First-principles data

PBEsol (partly with r²SCAN force constants) + T-matrix and Boltzmann transport gives Ge on Al's site in α-Al2O3 [R-3c] (charge +1, no free-carrier scattering, 1e20 defects/cm³) (remark: the same calculation in r2SCAN missed its lab check on dopants that give free carriers; the defect's scattering is probably a little low) a defect contribution to the mean phonon scattering rate at 2 THz of 0.27 ns⁻¹, a defect contribution to the mean phonon scattering rate at 3 THz of 1.8 ns⁻¹, a defect contribution to the mean phonon scattering rate at 4 THz of 8.6 ns⁻¹, a defect contribution to the mean phonon scattering rate at 6 THz of 120 ns⁻¹, a defect contribution to the mean phonon scattering rate at 8 THz of 82 ns⁻¹ and a defect contribution to the mean phonon scattering rate at 12 THz of 64 ns⁻¹. r²SCAN + T-matrix and Boltzmann transport gives a vacant Si lattice site in β-SiC (charge +2, no free-carrier scattering, 1e20 defects/cm³) (remark: this method missed its lab check on dopants that give free carriers; the defect's scattering is probably a little low; the change in the bonds probably reaches beyond the atoms calculated; rough, as its electronic state depends on the k-points; a lower structure may have been missed; this charge state may not be the stable one) a defect contribution to the mean phonon scattering rate at 2 THz of 1.1 ns⁻¹, a defect contribution to the mean phonon scattering rate at 3 THz of 6.2 ns⁻¹, a defect contribution to the mean phonon scattering rate at 4 THz of 22 ns⁻¹, a defect contribution to the mean phonon scattering rate at 6 THz of 130 ns⁻¹, a defect contribution to the mean phonon scattering rate at 8 THz of 210 ns⁻¹ and a defect contribution to the mean phonon scattering rate at 12 THz of 130 ns⁻¹. PBEsol (partly with r²SCAN force constants) + T-matrix and Boltzmann transport predicts that the point defect Sb_Mg in rock-salt MgO (charge +1, no free-carrier scattering, 1e20 defects/cm³) (remark: the same calculation in r2SCAN missed its lab check on dopants that give free carriers; the defect's scattering is probably a little low) has a defect contribution to the mean phonon scattering rate at 2 THz of 2.3 ns⁻¹, a defect contribution to the mean phonon scattering rate at 3 THz of 27 ns⁻¹, a defect contribution to the mean phonon scattering rate at 4 THz of 370 ns⁻¹, a defect contribution to the mean phonon scattering rate at 6 THz of 130 ns⁻¹, a defect contribution to the mean phonon scattering rate at 8 THz of 140 ns⁻¹ and a defect contribution to the mean phonon scattering rate at 12 THz of 200 ns⁻¹. HSE06 (partly with r²SCAN force constants) + T-matrix and Boltzmann transport gives Nb on C's site in C [Fd-3m] (charge -1, 2 unpaired electrons, no free-carrier scattering, 1e20 defects/cm³) (remark: the same calculation in r2SCAN missed its lab check on dopants that give free carriers; leaves out scattering by the defect's spin or reorientation; from a small supercell, whose images affect the defect strongly) a defect contribution to the mean phonon scattering rate at 4 THz of 27 ns⁻¹, a defect contribution to the mean phonon scattering rate at 6 THz of 85 ns⁻¹, a defect contribution to the mean phonon scattering rate at 8 THz of 34 ns⁻¹, a defect contribution to the mean phonon scattering rate at 12 THz of 66 ns⁻¹, a defect contribution to the mean phonon scattering rate at 16 THz of 160 ns⁻¹ and a defect contribution to the mean phonon scattering rate at 24 THz of 130 ns⁻¹. r²SCAN + T-matrix and Boltzmann transport predicts that the point defect Na_Zn in wurtzite ZnO [#186] (charge -1, no free-carrier scattering, 1e20 defects/cm³) (remark: this method missed its lab check on dopants that give free carriers; the defect's scattering is probably a little low) has a defect contribution to the mean phonon scattering rate at 1.5 THz of 2.0 ns⁻¹, a defect contribution to the mean phonon scattering rate at 2 THz of 5.8 ns⁻¹, a defect contribution to the mean phonon scattering rate at 3 THz of 23 ns⁻¹ and a defect contribution to the mean phonon scattering rate at 4 THz of 24 ns⁻¹. r²SCAN + T-matrix and Boltzmann transport predicts that the point defect Fe_B in cubic BAs (neutral, 1 unpaired electron, 1e20 defects/cm³) (remark: this method missed its lab check; leaves out scattering by the defect's spin or reorientation; rough, as its spin state depends on the k-points) has a defect contribution to the mean phonon scattering rate at 1.5 THz of 220 ns⁻¹, a defect contribution to the mean phonon scattering rate at 2 THz of 380 ns⁻¹, a defect contribution to the mean phonon scattering rate at 3 THz of 60 ns⁻¹, a defect contribution to the mean phonon scattering rate at 4 THz of 130 ns⁻¹, a defect contribution to the mean phonon scattering rate at 6 THz of 79 ns⁻¹ and a defect contribution to the mean phonon scattering rate at 8 THz of 61 ns⁻¹. r²SCAN + T-matrix and Boltzmann transport predicts that the point defect As_i in β-Si3N4 (charge +2, 1 unpaired electron, no free-carrier scattering, 1e20 defects/cm³) (remark: this method missed its lab check on dopants that give free carriers; the defect's scattering is probably a little low; leaves out scattering by the defect's spin or reorientation; this method makes the pure crystal's conductivity far too high; rough, as an atom is too loosely held to be harmonic) has a defect contribution to the mean phonon scattering rate at 2 THz of 2.4 ns⁻¹, a defect contribution to the mean phonon scattering rate at 3 THz of 180 ns⁻¹, a defect contribution to the mean phonon scattering rate at 4 THz of 7.6 ns⁻¹, a defect contribution to the mean phonon scattering rate at 6 THz of 34 ns⁻¹, a defect contribution to the mean phonon scattering rate at 8 THz of 66 ns⁻¹ and a defect contribution to the mean phonon scattering rate at 12 THz of 80 ns⁻¹. PBEsol (partly with r²SCAN force constants) + T-matrix and Boltzmann transport predicts that the point defect Be_Ga in wurtzite GaN [#186] (charge -1, no free-carrier scattering, 1e20 defects/cm³) (remark: the same calculation in r2SCAN missed its lab check on dopants that give free carriers; the defect's scattering is probably a little low) has a defect contribution to the mean phonon scattering rate at 1 THz of 0.040 ns⁻¹, a defect contribution to the mean phonon scattering rate at 1.5 THz of 0.20 ns⁻¹, a defect contribution to the mean phonon scattering rate at 2 THz of 0.63 ns⁻¹, a defect contribution to the mean phonon scattering rate at 3 THz of 2.9 ns⁻¹, a defect contribution to the mean phonon scattering rate at 4 THz of 13 ns⁻¹ and a defect contribution to the mean phonon scattering rate at 6 THz of 57 ns⁻¹. PBEsol (partly with r²SCAN force constants) + T-matrix and Boltzmann transport predicts that B on Sb's site in AlSb [F-43m] (charge -2, no free-carrier scattering, 1e20 defects/cm³) (remark: the same calculation in r2SCAN missed its lab check on dopants that give free carriers; the defect's scattering is probably a little low) has a defect contribution to the mean phonon scattering rate at 0.5 THz of 0.087 ns⁻¹, a defect contribution to the mean phonon scattering rate at 1 THz of 1.7 ns⁻¹, a defect contribution to the mean phonon scattering rate at 1.5 THz of 19 ns⁻¹, a defect contribution to the mean phonon scattering rate at 2 THz of 88 ns⁻¹ and a defect contribution to the mean phonon scattering rate at 3 THz of 190 ns⁻¹. HSE06 (partly with r²SCAN force constants) + T-matrix and Boltzmann transport predicts that the point defect Y_Al in zinc-blende AlP [#216] (neutral, 1e20 defects/cm³) (remark: the same calculation in r2SCAN missed its lab check; from a small supercell, whose images affect the defect strongly) has a defect contribution to the mean phonon scattering rate at 1 THz of 0.82 ns⁻¹, a defect contribution to the mean phonon scattering rate at 1.5 THz of 12 ns⁻¹, a defect contribution to the mean phonon scattering rate at 2 THz of 500 ns⁻¹, a defect contribution to the mean phonon scattering rate at 3 THz of 84 ns⁻¹, a defect contribution to the mean phonon scattering rate at 4 THz of 96 ns⁻¹ and a defect contribution to the mean phonon scattering rate at 6 THz of 72 ns⁻¹. PBEsol (partly with r²SCAN force constants) + T-matrix and Boltzmann transport predicts that the point defect Sc_Ga in zinc-blende GaAs [#216] (neutral, 1e20 defects/cm³) (remark: the same calculation in r2SCAN missed its lab check; from a small supercell, whose images affect the defect strongly) has a defect contribution to the mean phonon scattering rate at 0.5 THz of 0.13 ns⁻¹, a defect contribution to the mean phonon scattering rate at 1 THz of 3.4 ns⁻¹, a defect contribution to the mean phonon scattering rate at 1.5 THz of 55 ns⁻¹, a defect contribution to the mean phonon scattering rate at 2 THz of 83 ns⁻¹, a defect contribution to the mean phonon scattering rate at 3 THz of 37 ns⁻¹ and a defect contribution to the mean phonon scattering rate at 4 THz of 3.8 ns⁻¹. HSE06 (partly with r²SCAN force constants) + T-matrix and Boltzmann transport gives the point defect P_O in monoclinic HfO2 [#14] (threefold O site, charge +5, P relaxed off the site, like an interstitial beside a vacancy, no free-carrier scattering, 1e20 defects/cm³) (remark: the same calculation in r2SCAN missed its lab check on dopants that give free carriers; the defect's scattering is probably a little low; the host's anharmonic force constants fit less well than usual) a defect contribution to the mean phonon scattering rate at 1.5 THz of 17 ns⁻¹, a defect contribution to the mean phonon scattering rate at 2 THz of 57 ns⁻¹, a defect contribution to the mean phonon scattering rate at 3 THz of 140 ns⁻¹, a defect contribution to the mean phonon scattering rate at 4 THz of 160 ns⁻¹, a defect contribution to the mean phonon scattering rate at 6 THz of 190 ns⁻¹ and a defect contribution to the mean phonon scattering rate at 8 THz of 200 ns⁻¹. r²SCAN + T-matrix and Boltzmann transport gives a vacancy on Ga's site in beta-Ga2O3 [C2/m] (octahedral Ga site, charge -3, no free-carrier scattering, 1e20 defects/cm³) (remark: this method missed its lab check on dopants that give free carriers; the defect's scattering is probably a little low; the longest shear waves are probably too slow; a lower structure may have been missed; this charge state may not be the stable one) a defect contribution to the mean phonon scattering rate at 1 THz of 1.4 ns⁻¹. PBEsol (partly with r²SCAN force constants) + T-matrix and Boltzmann transport gives the point defect As_Ge in diamond-cubic Ge (charge +1, no free-carrier scattering, 1e20 defects/cm³) (remark: the same calculation in r2SCAN missed its lab check on dopants that give free carriers; the host's gap nearly or wholly closes in this functional) a defect contribution to the mean phonon scattering rate at 0.5 THz of 0.00087 ns⁻¹, a defect contribution to the mean phonon scattering rate at 1 THz of 0.021 ns⁻¹, a defect contribution to the mean phonon scattering rate at 1.5 THz of 0.23 ns⁻¹, a defect contribution to the mean phonon scattering rate at 2 THz of 4.2 ns⁻¹, a defect contribution to the mean phonon scattering rate at 3 THz of 2.2 ns⁻¹ and a defect contribution to the mean phonon scattering rate at 4 THz of 0.98 ns⁻¹. PBEsol (partly with r²SCAN force constants) + T-matrix and Boltzmann transport predicts that the point defect Y_In in bixbyite In2O3 (C2-symmetric In site, neutral, 1e20 defects/cm³) (remark: the same calculation in r2SCAN missed its lab check) has a defect contribution to the mean phonon scattering rate at 0.5 THz of 0.0037 ns⁻¹, a defect contribution to the mean phonon scattering rate at 1 THz of 0.053 ns⁻¹, a defect contribution to the mean phonon scattering rate at 1.5 THz of 0.25 ns⁻¹, a defect contribution to the mean phonon scattering rate at 2 THz of 0.81 ns⁻¹, a defect contribution to the mean phonon scattering rate at 3 THz of 3.7 ns⁻¹ and a defect contribution to the mean phonon scattering rate at 4 THz of 4.4 ns⁻¹. PBEsol (partly with r²SCAN force constants) + T-matrix and Boltzmann transport gives the point defect As_In in cubic InP [#216] (charge +2, no free-carrier scattering, 1e20 defects/cm³) (remark: the same calculation in r2SCAN missed its lab check on dopants that give free carriers; the defect's scattering is probably a little low) a defect contribution to the mean phonon scattering rate at 0.5 THz of 0.016 ns⁻¹, a defect contribution to the mean phonon scattering rate at 1 THz of 0.46 ns⁻¹, a defect contribution to the mean phonon scattering rate at 1.5 THz of 13 ns⁻¹, a defect contribution to the mean phonon scattering rate at 2 THz of 63 ns⁻¹ and a defect contribution to the mean phonon scattering rate at 3 THz of 50 ns⁻¹.